{"compound": "amorphous Si2N2O with 1.7 NH2, 3.4 OH and 3.4 NH per nm²", "system": "recoil ejection of NH from the surface, kick along the outward normal to the group NH as a whole, which has 2 N-Si bonds to the surface and whose N lies 1.94 Å below the highest atom, 1.18 nm² cell at 0 K, one trajectory after a recoil of 10.66 eV", "method": "r2SCAN molecular dynamics", "remark": "a learned potential made the glass", "change in potential energy ΔU at t = 73.3 fs [eV]": 7.50, "change in potential energy ΔU at t = 87.17 fs [eV]": 6.94}
{"compound": "bare TiN(100)", "system": "one impact of a neutral 25 eV Ar atom, incident along the normal, on a line that passes 0.63 Å from N at the top and 1.49 Å from Ti 0.2 Å below the top, slab at 0 K, depths below the host's highest atom, negative above it", "method": "r2SCAN molecular dynamics", "remark": "one trajectory, not a mean", "change in potential energy ΔU at t = 205.8 fs [eV]": 7.43, "change in potential energy ΔU at t = 415.4 fs [eV]": 5.69}
{"compound": "bare Ge(100)-p(2×2) surface with asymmetric dimers", "system": "one impact of a neutral 50 eV Ar atom, launched straight down at a 0 K slab, toward a spot 0.1 Å from the highest Ge atom, on a line 0.10 Å from a top Ge and 1.87 Å from another Ge 1.6 Å below the top, depths counted down from the highest host atom, negative values lying above it", "method": "r2SCAN molecular dynamics", "remark": "one trajectory, not a mean", "change in potential energy ΔU at t = 33.7 fs [eV]": 3.79, "change in potential energy ΔU at t = 47.5 fs [eV]": 4.90, "change in potential energy ΔU at t = 62 fs [eV]": 13.57, "change in potential energy ΔU at t = 102.4 fs [eV]": 13.84, "change in potential energy ΔU at t = 434.3 fs [eV]": 13.31}
{"compound": "monoclinic HfO₂(-111), initially bare, with O replaced by 2 F at 0.8 per nm²", "system": "recoil ejection of F from the surface, 7.889 eV F recoil perpendicular to and away from the surface, outermost site, 3 F–Hf surface bonds, cell area 1.31 nm², 0 K, one run", "method": "r2SCAN molecular dynamics", "change in potential energy ΔU at t = 6.15 fs [eV]": 1.02, "change in potential energy ΔU at t = 12.93 fs [eV]": 2.44, "change in potential energy ΔU at t = 19.24 fs [eV]": 3.38, "change in potential energy ΔU at t = 27.68 fs [eV]": 4.22, "change in potential energy ΔU at t = 37.01 fs [eV]": 4.78, "change in potential energy ΔU at t = 45.41 fs [eV]": 5.04}
{"compound": "half-monolayer O on Mo(110), (2×1) structure with O in threefold-coordinated hollow sites", "system": "recoil ejection of Mo from the surface, kick along the outward normal to Mo, 10 Mo-Mo and 2 Mo-O bonds to the surface, 1.12 Å below the highest atom, 1.12 nm² cell at 0 K, one trajectory at 11.75 eV recoil", "method": "r2SCAN molecular dynamics", "change in potential energy ΔU at t = 104.78 fs [eV]": 8.82, "change in potential energy ΔU at t = 131.78 fs [eV]": 9.33, "change in potential energy ΔU at t = 164.77 fs [eV]": 9.89, "change in potential energy ΔU at t = 203.77 fs [eV]": 9.06}
{"compound": "α-Al₂O₃(0001) slab with O exchanged for 2 F at a density of 0.7 per nm², starting from the clean surface", "system": "recoil ejection of F from the surface, 1.37 nm² slab at 0 K, F launched at 14.97 eV along the outward normal from 2.33 Å below the top atom, 3 bonds to substrate Al, single run", "method": "r2SCAN molecular dynamics", "change in potential energy ΔU at t = 43.19 fs [eV]": 7.72, "change in potential energy ΔU at t = 52.34 fs [eV]": 8.55}
{"compound": "Si(100)-(2×1) with Cl-saturated dimers (1 Cl on each dimer Si)", "system": "recoil ejection of Si from the surface, kick along the outward normal to Si, 4 Si-Si bonds to the surface, 3.15 Å below the highest atom, 1.18 nm² cell at 0 K, one trajectory at 13.44 eV recoil", "method": "r2SCAN molecular dynamics", "change in potential energy ΔU at t = 203.5 fs [eV]": 11.37}
{"compound": "4H-SiC(000-1):H, one H per outermost C atom", "system": "recoil ejection of Si from the surface, 0.98 nm² slab at 0 K, Si launched at 17.81 eV along the outward normal from 1.70 Å below the top atom, 4 bonds to substrate C, single run", "method": "r2SCAN molecular dynamics", "change in potential energy ΔU at t = 54.55 fs [eV]": 15.03, "change in potential energy ΔU at t = 78.99 fs [eV]": 14.85, "change in potential energy ΔU at t = 111.68 fs [eV]": 14.81}
{"compound": "restructured a-Si₃N₄ with NH₂ and NH", "system": "one impact of a neutral 25 eV H atom, normal incidence (θ = 0°), target point 0.1 Å from the highest Si atom, passing 0.60 Å from H 0.7 Å above the top and 0.66 Å from N at top level, slab held at 0 K, depth below the uppermost host atom (negative values above it)", "method": "r2SCAN molecular dynamics", "remark": "one trajectory, not a mean; a learned potential made the glass", "change in potential energy ΔU at t = 0.1 fs [eV]": -0.01, "change in potential energy ΔU at t = 1 fs [eV]": -0.01, "change in potential energy ΔU at t = 2 fs [eV]": 0.06, "change in potential energy ΔU at t = 2.9 fs [eV]": 0.67, "change in potential energy ΔU at t = 3.8 fs [eV]": 3.46, "change in potential energy ΔU at t = 4.8 fs [eV]": 4.88}
{"compound": "initially bare Cu(111) after adding 9.1 Cl per nm²", "system": "one impact of a neutral 25 eV Ar atom, θi = 0°, aim point 0.1 Å off the centre of the largest gap between the top atoms, impact parameters 0.09 Å to Cu (0.5 Å below the top) and 1.39 Å to Cu (2.5 Å below the top), T = 0 K, depth zero at the host's topmost atom and positive inward", "method": "r2SCAN molecular dynamics", "remark": "the total energy wasn't well conserved; one trajectory, not a mean", "change in potential energy ΔU at t = 516.5 fs [eV]": 5.10}
{"compound": "non-crystalline SiO₂ having 1.4 free OH groups per nm² of surface", "system": "one impact of a neutral 5 eV F atom, incident along the normal, aimed at a point 0.1 Å from the highest Si atom, on a line that passes 1.28 Å from O at the top and 1.96 Å from H 0.1 Å above the top, slab at 0 K, depths below the host's highest atom, negative above it", "method": "r2SCAN molecular dynamics", "remark": "the total energy wasn't well conserved; one trajectory, not a mean; a learned potential made the glass", "change in potential energy ΔU at t = 85 fs [eV]": 2.14, "change in potential energy ΔU at t = 125.5 fs [eV]": 1.77, "change in potential energy ΔU at t = 184.7 fs [eV]": 1.44, "change in potential energy ΔU at t = 263.8 fs [eV]": 0.73, "change in potential energy ΔU at t = 304.3 fs [eV]": 0.93, "change in potential energy ΔU at t = 385.3 fs [eV]": 0.44}